* Sn3Sb (tin antimonide) [Pmmm, no. 47]: DFT (LDA) K_0 59 GPa
* B33 ZrCu: MEAM (force field) (remark: doubtful: it relaxed to a cell whose proportions differ from the given one's by over 8%) energy relative to the CsCl-type phase -17.99 meV per atom
* GeC7 [P-43m, no. 215]: DFT-PBEsol average volume per atom 7.2 Å^3/atom
* MoReS4 (molybdenum rhenium sulfide) [P-6m2, no. 187]: rev-vdW-DF2 DOS within ~0.2 eV of E_F 0.569 states/eV per atom, degree of spin polarisation around E_F 11.69 %, maximum site-projected spin moment 0.316 Bohr magnetons
* Sb3AsSe3 [R3m, no. 160], same cell size and shape as Tl3AsSe3: DFT-PBEsol (remark: without LO-TO splitting) top zone-centre optical mode 220 cm⁻¹
* LaFe3O6 (lanthanum iron oxide) [P3m1, no. 156]: DFT-PBEsol (remark: not the ground state) average volume per atom 12.3 Å^3/atom
* Ba2SrTi3O9 (barium strontium titanium oxide) [P3m1, no. 156]: PBE+U calculated lowest direct band-gap energy E_dir 2.786 eV
* germanium(IV) nitride (Ge3N4) [I-43d, no. 220]: DFT-PBEsol calculated bandgap energy 1.89 eV